## a-HfO2 (6.7 OH/nm²), C atom (in a molecule with no bond to the surface; bonded to 3 H and C; one of 2 alike) of intact adsorbed Ru(EtCp)2, coverage 0.84 per nm²
r2SCAN on r2SCAN+rVV10 geometries results
remark: one small patch, and a learned potential made the glass
net Bader charge of the carbon atom in the ground state: 0.04 e
final-state partial charge on C from Bader analysis, including the charge of the core hole: -1.10 e
gain in QTAIM electron population of the adsorbate due to the core hole (exaggerates the charge transfer): 0.06
initial-state C 1s CLS range over like atoms (max − min): 0.11 eV

## bare (111) slab of bixbyite-phase In2O3, C atom (bonded to 3 H and N; C-N 1.46 Å; one of 5 alike) of intact adsorbed HfCp(NMe2)3, coverage 0.56 per nm²
PBEsol ΔSCF on r2SCAN+rVV10 geometries results
remark: not checked against measurements; at best metastable, as a reacted form is lower
C 1s core-level shift relative to C bonded to 3 H and one N in gas-phase CpHf(NMe2)3: 0.26 eV

## CH3CH2I on F-precovered Ir(111) (11.6 F/nm²), 1.03 nm² cell
r2SCAN+rVV10//rev-vdW-DF2 results
remark: the same calculation in rev-vdW-DF2 missed its lab check on clean surfaces
energy of adsorption (negative = exothermic): -2.72 eV
change in adsorbate binding energy from the clean surface (positive = weakened, negative = strengthened): -1.31 eV

## amorphous indium gallium zinc oxide with an atomic ratio of In:Ga:Zn = 4:1:1, O atom (bonded to 3 In; to 4 In without the defect; 3.02 Å from the defect) at an O vacancy holding one H (charge -1; as H on metal; the missing O was bonded to 3 In; nearest metals In at 2.0 Å, In at 2.1 Å, In at 2.3 Å, In at 3.1 Å and In at 3.3 Å)
r2SCAN results
remark: such values missed their lab check; a learned potential made the glass; metals trap two of the electrons, and in HSE06 such forms are almost never as stable as charge +1; includes a lasting rearrangement of the glass
¹⁷O QCC (C_Q): 4.69 MHz
quadrupolar asymmetry: 0.53